Computed values

BiAlS₃ (#40) / r2SCAN+rVV10 / mass density: 4.30 g cm⁻³ / energy above the convex hull of competing phases: 51 meV/atom / cohesive energy (E_coh): 3.90 eV/atom
ReTeS (#216) / r2SCAN+rVV10 / mass density: 8.98 g cm⁻³ / energy above the convex hull of competing phases: -30 meV/atom / cohesive energy (E_coh): 4.97 eV/atom
CdSiTe₃ (#12) / r2SCAN+rVV10 / mass density: 5.03 g cm⁻³ / energy above the convex hull of competing phases: 186 meV/atom / cohesive energy (E_coh): 2.78 eV/atom
CsLi₃Ba₄As₃ (#187) / r2SCAN+rVV10 / mass density: 3.86 g cm⁻³ / energy above the convex hull of competing phases: 24 meV/atom / cohesive energy (E_coh): 3.11 eV/atom / N(E_F): 0.15 per eV per atom
La₃Bi₅O₁₂ (#2) / r2SCAN+U / mass density: 7.60 g cm⁻³ / energy above the convex hull of competing phases: 58 meV/atom
Sr₂Cd₂As₂S (#166) / r2SCAN+rVV10 / mass density: 5.31 g cm⁻³ / energy above the convex hull of competing phases: 10 meV/atom / cohesive energy (E_coh): 3.51 eV/atom
Se₂S (#5) / r2SCAN+rVV10 / mass density: 4.04 g cm⁻³ / cohesive energy (E_coh): 2.79 eV/atom
CsTiTe₂ (#166), spin-restricted / r2SCAN+rVV10 / mass density: 5.66 g cm⁻³ / cohesive energy (E_coh): 3.66 eV/atom / N(E_F): 1.069 per eV per atom
NaLa₄Pd₁₅ (#166) / r²SCAN / mass density: 10.00 g cm⁻³ / energy above the convex hull of competing phases: 31 meV/atom / cohesive energy (E_coh): 4.58 eV/atom / N(E_F): 0.30 per eV per atom
CsAs₂S₃ (#59) / r²SCAN / mass density: 3.18 g cm⁻³ / energy above the convex hull of competing phases: -2 meV/atom / cohesive energy (E_coh): 3.14 eV/atom
LaYO₂(CN₂) (#14) / r2SCAN+rVV10 / mass density: 5.21 g cm⁻³ / energy above the convex hull of competing phases: 30 meV/atom / cohesive energy (E_coh): 6.87 eV/atom
Ba₂PdHO₂ (#71) / r2SCAN+rVV10 / mass density: 6.80 g cm⁻³ / energy above the convex hull of competing phases: 68 meV/atom / cohesive energy (E_coh): 4.69 eV/atom / N(E_F): 0.07 per eV per atom
RhMoO4 (Cmmm) / r2SCAN+U / mass density: 6.70 g cm⁻³ / energy above the convex hull of competing phases: -12 meV/atom / N(E_F): 0.15 per eV per atom
Al₇O₉ (#147) / r²SCAN / mass density: 3.65 g cm⁻³ / energy above the convex hull of competing phases: 124 meV/atom / cohesive energy (E_coh): 6.15 eV/atom / N(E_F): 0.01 per eV per atom
Tm2TeO6 (P321) / r²SCAN / mass density: 7.91 g cm⁻³ / energy above the convex hull of competing phases: -99 meV/atom
SrHgS₂ (#62) / r²SCAN / mass density: 5.58 g cm⁻³ / energy above the convex hull of competing phases: 41 meV/atom / cohesive energy (E_coh): 3.37 eV/atom